## Ce-substituted Pca2₁ HfO₂, 6.25% of cation sites, (001) epitaxial film, biaxial strain of +3%, alloy modelled by one Hf₃₀Ce₂O₆₄ SQS, spatially uniform switching via a tetragonal structure
r2SCAN meta-GGA results
remark: not checked against measurements; the tetragonal structure is no minimum here, so the path may pass by others
energy of the reversed state relative to the start, with the dopants left in place: 3.5 meV per formula unit
spontaneous polarization (half the charge switched along c): 34.9 μC/cm²

## InP (F-43m), Mn on In's site at the P core of the 90° Shockley partial, Burgers vector 1/6⟨112⟩, line along ⟨110⟩, glide plane (111), core structure: glide set, with the double-period reconstruction, one defect per 16.7 Å of line
HSE06 on r2SCAN geometries results
remark: the same calculation in r2SCAN missed its lab check in Si; includes the potential of a charged line, which depends on the cell
binding energy to the dislocation (positive if they attract, Fermi level 0.55 eV above the valence band): 0.59 eV
binding energy to the dislocation (positive if they attract, Fermi level 1.35 eV above the valence band): 0.59 eV

## a single Zr adatom on monolayer 1T-HfS2
transition-state theory on PBEsol with r2SCAN+rVV10's prefactor results
remark: the same calculation in r2SCAN+rVV10 missed its lab check on barriers
rate per path of hopping in the easiest direction (25 °C): 2.7e-06 s⁻¹
rate per path of hopping in the easiest direction (100 °C): 0.012 s⁻¹
rate per path of hopping in the easiest direction (250 °C): 180 s⁻¹
rate per path of hopping in the easiest direction (400 °C): 37000 s⁻¹

## (101) surface of α-cristobalite SiO₂ with 4.9 Q³ silanols/nm², band of the antisymmetric Si-O stretch of O bonded to two Si (one mode per cell) at the reacting site before the step O-SiMe3* + AlCl3 → O-AlCl2* + SiMe3Cl (earlier: SiMe3(NMe2) binds at O-H and loses NMe2 as HNMe2), cell area 1.6 nm²
r2SCAN+rVV10 results
remark: not checked against measurements
infrared intensity (per cell, field normal to the surface): 410 km/mol

## MgZn7Se8 (F-43m), Sb on Zn's site, an ordered alloy, on the 4b site with 4 Se neighbours at a mean 2.47 Å
HSE06 hybrid DFT results
remark: a charge may not be stable
lowest stable charge: -1 e

## β-Si₃N₄(0001) surface terminated with 6.0 NH₂ and 6.0 NH per nm², band of the rock of CH3 bonded to N (mixed with the antisymmetric N-C stretch of CH3 bonded to N; the 4th highest in wavenumber of 4 such; one mode per cell) at the reacting site after the step N-H* + SiMe2(NMe2)2 → N-SiMe2(NMe2)* + HNMe2, cell area 1.5 nm²
DFT (PBEsol) results
remark: not checked against measurements; the product may have lower forms
infrared intensity (per cell, field normal to the surface): 0.1 km/mol

## surface step Si₃H₈* → SiH₃SiH₂SiH₂* + H* on the Ni termination of δ-Ni₂Si(100) (cell axes b < a < c) covered beforehand with 2.9 PF₃ per nm², surface cell area 1.05 nm²
harmonic transition-state theory on rev-vdW-DF2 results
remark: this method missed its lab check on clean surfaces' barriers; the layer rearranges into a higher form than its reference, and a lower one may exist; an adsorbate has partly split
log10 of the backward rate constant in s⁻¹ (300 °C, per site at unit coverages): 10.6

## Mg-doped Si (Fd-3m, 3.9×10²⁰ cm⁻³, 0.781 at.% substitutional Mg), periodically repeated neutral dopants, lattice constants fixed at the undoped r2SCAN values
r2SCAN meta-GGA results
mean linear lattice strain if the cell were freed: 0.146 %
linear lattice strain per dopant density: 3.78 Å³

## oxygen vacancy with incorporated nitrogen near the interface between amorphous HfO₂ and the amorphous SiO₂ beneath it, depth in a-HfO₂ = 5.5 Å, relative to interface 1
r2SCAN meta-GGA results
remark: one site in one model; a metastable level in HSE06; the same calculation in HSE06 missed its lab check
transition level above valence band of amorphous HfO2 (+1/0): 1.03 eV

## Ti (P6₃/mmc), migration of the lithium interstitial
r2SCAN meta-GGA results
remark: this method missed its lab check; a lower path may be missing
energy of the highest saddle above the substitutional guest: 1.99 eV

## Si-O bond breaking by HF₂⁻(aq) in SiO₂ modeled as a Si(OH)₂F-OSiH₃ cluster, no further explicit waters, etchant at 1 mol/L, associative path
ωB97M-V/C-PCM//B3LYP-D4 results
remark: this method missed its lab check; the change with temperature is unreliable; with so few waters the barrier may be far off
log10 of the Eyring rate per bond in s⁻¹ (80 °C, 1 mol/L of etchant): 7.3

## second intermediate in the aqueous cleavage of the Si-N bond of Si(OH)2F-NHSiH3 (a cluster model of silicon nitride) by HF with H3PO4, 3 further explicit waters, etchant at 1 mol/L, its parts already together, associative path; at this point: adduct
B3LYP-D4/C-PCM results
Si-N distance (bond to the leaving group): 1.986 Å

## α-Al₂O₃ (R3̄c), Ir_Al, charge +1, spin 1/2, about C3 symmetry, nucleus: O with 4 Al at 1.81 to 1.98 Å, 3.82 Å from the atom with the most spin, mean of 3 alike
HSE06 hybrid DFT results
isotropic ¹⁷O hyperfine coupling a: -1.48 MHz
axial ¹⁷O hyperfine coupling b (A∥ = a + 2b): -0.63 MHz
quadrupole coupling eQVzz/h of ¹⁷O: 2.28 MHz
field-gradient asymmetry η: 0.43
net spin on the atom (in its Voronoi cell): 0.003 electrons
net p spin on the atom (in its PAW sphere): 0.002 electrons

## (001)-oriented tetragonal SrTiO₃ with a clean TiO₂-terminated surface, etch step CH2F2(g) → CH2F (on 1 O and 1 Ti) + F (on 1 Ti) (CH2F2 breaking its C-F bond), 1.21 nm² surface cell
HSE06-D3(BJ)//r2SCAN+rVV10 results
remark: not checked against measurements
adsorption energy before reaction (negative if bound): -0.56 eV
reaction energy (from the separated reactants to the product): -2.23 eV

## reaction cyclo[CH(O)CHCHCHCH]* → (Cp)* + O* on Rh(111) precovered with 9.9 O per nm², surface cell area 1.01 nm²
harmonic transition-state theory on optB88-vdW//rev-vdW-DF2 results
remark: the same calculation in rev-vdW-DF2 missed its lab check on clean surfaces' barriers; the layer rearranges into a higher form than its reference, and a lower one may exist; the search may have missed a lower arrangement of the layer
log10 of the backward rate constant in s⁻¹ (300 °C, per site at unit coverages): -0.1

## Cu in place of W at the WSi₂(110) (tetragonal) / TiN(111) (N-terminated) coincidence interface, areal solute density 1/0.71 nm⁻², commensurate 4:9 surface cells, θ = 0.2°, ε(TiN) = 1.2%, 0.4%
RPBE results
remark: not checked against measurements; an idealized interface, with no sites tried inside the TiN; the solute relaxes over 1 Å off that site
segregation energy from a substitutional site in bulk WSi2 (negative if bound) (most stable site): -2.20 eV

## substitutional La replacing Hf at the monoclinic HfO₂ (1̄11) twin boundary, substituting on the most compressed Hf site, charge -1, one solute atom per 1.32 nm²
r2SCAN meta-GGA results
remark: not checked against measurements; no finite-size charge correction; the two grains differ in potential
segregation energy from a substitutional site in bulk HfO2 (negative if bound): 0.16 eV

## BH₃* + F* → BH₂* + HF* on Mo(321) predosed to 10.8 F per nm², surface cell area 1.11 nm²
rev-vdW-DF2 results
B-H distance in the transition state (breaking bond): 1.59 Å
H-F distance in the transition state (forming bond): 1.22 Å
magnitude of the transition state's imaginary frequency (rigid slab): 1121 cm-1
net Bader charge on the adsorbate in the transition state: -1.08 e
zero-point correction to the forward barrier: -0.17 eV

## SiH₂I₂(ads) → SiH₂I(ads) + I(ads) on tetragonal MoSi₂(112) (Si termination, I precoverage 5.6 nm⁻²), surface cell area 1.24 nm²
harmonic transition-state theory on r2SCAN+rVV10//rev-vdW-DF2 results
remark: the same calculation in rev-vdW-DF2 missed its lab check on clean surfaces' barriers; the surface itself rearranges; the barrier may be far too high, as the path may not begin at the reactant's lowest pose; the layer rearranges into a higher form than its reference, and a lower one may exist; the search may have missed a lower arrangement of the layer
log10 of the forward rate constant in s⁻¹ (200 °C): -2.3
log10 of the forward rate constant in s⁻¹ (300 °C): 0.3
log10 of the forward rate constant in s⁻¹ (400 °C): 2.1

## isolated S adatom on the bare InAs(110) surface
transition-state theory on HSE06//r2SCAN+rVV10 with r2SCAN+rVV10's prefactor results
remark: the same calculation in r2SCAN+rVV10 missed its lab check on barriers
rate per path of hopping in the easiest direction (25 °C): 0.32 s⁻¹
rate per path of hopping in the easiest direction (100 °C): 160 s⁻¹
rate per path of hopping in the easiest direction (250 °C): 190000 s⁻¹
rate per path of hopping in the easiest direction (400 °C): 9.4e+06 s⁻¹

## interstitial H in amorphous In-W oxide (In:W = 5:1), 165-atom sample no. 1, Fermi level at the conduction band minimum, against ½H2
DD-PBE0 results
remark: a learned potential made the glass; the activation energy is too high, to judge by measurements on In-Ga-Zn oxides
lowest formation energy plus long-range migration barrier (charge +1): 0.74 eV

## a-InZnO (In:Zn = 5:1), O atom (bonded to 3 In and 1 Zn; 2.88 Å from the defect) at interstitial H (charge -1; as a hydroxyl; nearest metals In at 2.4 Å, Zn at 2.5 Å, In at 2.7 Å, In at 2.9 Å and In at 2.9 Å)
LAK on r2SCAN geometries results
remark: such values missed their lab check; a learned potential made the glass; it may ionize in a larger cell; metals trap two of the electrons, and in HSE06 such forms are almost never as stable as charge +1
quadrupole coupling C_Q of ¹⁷O: -2.68 MHz

## a single Mg adatom at an A step (with a square microfacet) of Pt(111)
DFT (PBEsol) results
distance to the nearest Pt atom (at the step's foot): 2.62 Å
Bader charge (at the step's foot): 1.51 e
magnitude of its Hirshfeld spin moment (at the step's foot): 0.00 μB

## amorphous CaMgSi2O6, one Ar atom
PBE0-D3(BJ) on r2SCAN+rVV10 geometries results
remark: not checked against measurements; a learned potential made the glass
solution energy at the lowest site (from the free gas, negative if bound, median over 5 cells): 0.67 eV

## HCOOH(ads) → HCOO(ads) + H(ads) on Ru(0001) at a CH₂CHCHCH₂ precoverage of 2.0 nm⁻², surface cell area 1.02 nm²
rev-vdW-DF2 results
remark: this method missed its lab check on clean surfaces' barriers
activation barrier from the adsorbed reactant: 0.11 eV
reverse activation barrier from the separately adsorbed products: 1.11 eV
energy of the transition state less that on the clean surface, both relative to the gas: -0.20 eV

## 4H-SiC (P6₃mc), (Cl_C + B_C) complex, 4H polytype, charge -1, C1 symmetry, local vibrational mode: the only one, mainly a stretch of Si-B
HSE06 at r2SCAN's lattice results
remark: may lie within the host's longitudinal optical band
harmonic wavenumber: 979 cm-1

## silicon (100) surface in the 2×1 reconstruction with one bromine atom at each end of every dimer, etch step (*Si)2(*SiBr)SiBr + NH3(g) → (*Si)2(*SiBr)Si(NH2) + HBr(g) (NH3 replacing Br), 1.18 nm² surface cell
RPBE//r2SCAN+rVV10 results
remark: not checked against measurements
adsorption energy before reaction (negative if bound): 0.06 eV
reaction energy (from the separated reactants to the separated products): 0.34 eV
reaction energy (from the separated reactants to the adsorbed products, before desorption): 0.45 eV
desorption energy of the gaseous product: -0.11 eV

## Zn₀.₆₇Mg₀.₃₃O:Se (wurtzite, 4.17% of anion sites substituted), fully relaxed, single Zn₃₂Mg₁₆O₄₆Se₂ SQS
HSE06 hybrid DFT results
remark: this method missed its lab check
calculated band gap (counting any defect levels): 2.77 eV

## amorphous In-Zn oxide (In:Zn = 1:5), O atom (neighbours Zn at 1.93 Å (which has 4 O), Zn at 1.97 Å (4 O), Zn at 1.98 Å (4 O), Zn at 2.04 Å (4 O)), defect-free, quenched sample 3, 1 eV broadening, energy scale calibrated to ZnO's measured peak
r2SCAN with a full core hole results
remark: not checked against measurements; a learned potential made the glass
peak cross-section of the O K-edge absorption (1st of 3 peaks): 0.92 Mb
peak cross-section of the O K-edge absorption (2nd of 3 peaks): 0.96 Mb
peak cross-section of the O K-edge absorption (3rd of 3 peaks): 0.97 Mb

## elementary step CH₃CNCH₃* + * → CH₃N* + CH₃C* on Al-terminated NiAl(100)
harmonic transition-state theory on rev-vdW-DF2 results
remark: this method missed its lab check on barriers
log10 of the forward rate constant in s⁻¹ (200 °C): 4.6
log10 of the forward rate constant in s⁻¹ (300 °C): 6.2
log10 of the forward rate constant in s⁻¹ (400 °C): 7.4
log10 of the backward rate constant in s⁻¹ (300 °C, per site at unit coverages): 4.8

## amorphous InGaZnO_x (In/Ga/Zn molar ratio 1/3/2), O atom (bonded to 3 Ga; 2.57 Å from the defect) at interstitial H (charge +1; as a hydroxyl; nearest metals Zn at 2.3 Å, In at 2.6 Å, Ga at 2.8 Å, Zn at 2.9 Å and Ga at 2.9 Å)
LAK on r2SCAN geometries results
remark: such values missed their lab check; a learned potential made the glass; includes a lasting rearrangement of the glass
quadrupole coupling C_Q of ¹⁷O: 5.16 MHz

## a-GaZnO (Ga:Zn = 5:1), H atom (neighbours Ga at 1.67 Å (which has 3 O), Ga at 1.69 Å (3 O); nearest O at 2.78 and 2.79 Å) at an O vacancy holding one H (charge +1; as H on metal; the missing O was bonded to 3 Ga; nearest metals Ga at 1.7 Å, Ga at 1.8 Å, Ga at 2.6 Å, Ga at 3.3 Å and Ga at 3.4 Å)
HSE06 on r2SCAN geometries results
remark: such values missed their lab check, which had only other elements; a learned potential made the glass; includes a lasting rearrangement of the glass
quadrupole coupling C_Q of ²H: 0.083 MHz
field-gradient asymmetry η: 0.28